Relaxed structures from a DFT study of the reaction SiH2(g) + H* → SiH3* (insertion in a surface bond) at a surface N atom on H-covered InN(000-1)

They can include metastable forms and reference structures, such as a clean host or a free molecule. Learned potentials proposed many of the starting structures, and made any amorphous part.

A slab (H29In48N51Si), relaxed in r2SCAN+rVV10 with the first 45 atoms held:
129
Lattice="12.2549 0 0 -6.1275 10.6131 0 0 0 27.5" pbc="T T F"
H 3.659 0.852 6
H 9.687 2.743 6
H -1.092 3.481 6
H -2.468 4.389 6
H 3.56 6.281 6
H 5.036 7.019 6
H 3.659 7.927 6
H -2.567 9.818 6
H -1.092 10.556 6
N 4.085 0 6.337
N -2.042 3.538 6.337
N 4.085 7.075 6.337
H 10.213 0 6.707
H 1.021 1.769 6.707
H 7.149 1.769 6.707
H 4.085 3.538 6.707
H 1.021 5.307 6.707
H 7.149 5.307 6.707
H -2.043 7.075 6.707
H -5.106 8.844 6.707
H 1.021 8.844 6.707
In 4.085 0 8.457
In 10.213 0 8.457
In 1.021 1.769 8.457
In 7.149 1.769 8.457
In -2.042 3.538 8.457
In 4.085 3.538 8.457
In 1.021 5.307 8.457
In 7.149 5.307 8.457
In -2.043 7.075 8.457
In 4.085 7.075 8.457
In -5.106 8.844 8.457
In 1.021 8.844 8.457
N 2.042 0 9.145
N 8.17 0 9.145
N -1.021 1.769 9.145
N 5.106 1.769 9.145
N 2.042 3.538 9.145
N 8.17 3.538 9.145
N -1.021 5.307 9.145
N 5.106 5.307 9.145
N -4.085 7.075 9.145
N 2.042 7.075 9.145
N -1.021 8.844 9.145
N 5.106 8.844 9.145
In 2.048 0.001 11.306
In 8.171 0.004 11.286
In -1.024 1.777 11.308
In 5.104 1.759 11.308
In 2.04 3.537 11.289
In 8.176 3.544 11.311
In -1.024 5.301 11.307
In 5.108 5.314 11.299
In 2.051 7.074 11.308
In 8.168 7.071 11.295
In -1.029 8.85 11.305
In 5.102 8.838 11.306
N 10.214 -0.001 12.002
N 1.02 1.768 12.002
N 7.152 1.772 11.994
N -2.042 3.54 12.026
N 4.089 3.544 11.982
N 1.022 5.309 11.999
N 7.141 5.307 12.028
N -2.043 7.074 12.003
N 4.091 7.071 12.034
N 1.022 8.845 11.99
N 7.146 8.844 12
N -2.046 10.61 12.021
In 7.141 1.784 14.148
In 4.088 3.535 14.128
In -5.104 8.853 14.148
In 1.01 8.853 14.136
In 4.08 0 14.187
In 10.217 0.011 14.151
In 1.022 1.766 14.159
In -2.039 3.543 14.189
In 1.021 5.293 14.152
In 7.13 5.296 14.187
In -2.027 7.072 14.156
In 4.097 7.059 14.189
N 5.111 1.778 14.827
N 2.037 7.084 14.837
N 8.169 0.006 14.865
N -1.013 1.76 14.874
N 2.051 3.536 14.856
N 8.165 3.537 14.875
N -1.006 5.318 14.879
N -4.085 7.077 14.864
N -1.014 8.836 14.871
N 5.105 8.848 14.871
N -4.102 10.609 14.88
N 5.087 5.284 14.957
In 2.121 0.014 17.049
In 8.123 0.057 16.993
In -1.021 1.879 17.04
In 4.916 1.865 17.008
In 2.308 3.483 17.016
In 8.261 3.54 17.042
In -1.003 5.228 17.047
In -4.067 7.073 16.992
In 2.032 7.084 16.959
In 5.096 8.88 17.002
In -1.064 8.956 17.036
In 5.045 5.16 17.132
N 7.046 1.824 17.631
N 1.118 5.243 17.612
N 7.156 5.308 17.641
N 4.097 0.058 17.704
N 10.192 0.052 17.658
N 1.056 1.802 17.661
N -2.033 3.555 17.75
N -2.003 7.084 17.654
N 4.056 7.159 17.681
N -5.109 8.848 17.673
N 1.022 8.857 17.656
H 1.168 5.25 18.634
H 10.186 0.046 18.68
H 1.062 1.817 18.683
H 7.036 1.802 18.653
H 7.135 5.31 18.663
H -2.027 7.083 18.677
H 1.044 8.838 18.677
H 7.139 8.828 18.694
N 4.269 5.049 19.179
Si 4.047 6.714 19.366
H 4.475 4.35 19.879
H 2.75 7.114 20.018
H 5.104 7.482 20.116
